First-principles data

We ran r2SCAN on a CsCl-type iron monosilicide(110) slab (spin-paired calculation) and found that its E_surf is 1.86 J/m^2.
When a zinc cyanamide(110) slab (#122) is calculated with r2SCAN+rVV10, the E_surf is 0.53 J/m^2.
When a BaGa₂H₂(0001) slab (#164) is calculated with r2SCAN+rVV10, the E_surf is 0.93 J/m^2.
We ran r2SCAN on the (001) surface plane of potarite (PdHg) (#123) and found that its E_surf is 1.10 J/m^2.
We ran r2SCAN on a BaSrAuSn(110) slab (#216) and found that its E_surf is 0.38 J/m^2.
We ran r2SCAN+rVV10 on a W₇Tc₈(110) slab (#225) and found that its E_surf is 1.94 J/m^2.
When the (11-22) surface of Mo5N6 (P63/mcm) is calculated with r2SCAN, the E_surf is 2.09 J/m^2.
When the (01-13) surface of PbMg2I6 (P-3m1) is calculated with r2SCAN+rVV10, the E_surf is 0.21 J/m^2.
We ran r2SCAN+rVV10 on the (001) surface of BaB4N4Te (P21/m) and found that its E_surf is 0.19 J/m^2.
When a Pt₂Ga₃(011̄1) slab (#164) is calculated with r2SCAN+rVV10, the E_surf is 1.11 J/m^2.
When a CsTa₃Se₆(0001) slab (#189) is calculated with PBE, the E_surf is 0.18 J/m^2.
When a Li₂BeO₂(101) slab (#122) (another cut of the same face) is calculated with r2SCAN (remark: may be polar), the E_surf is 1.66 J/m^2.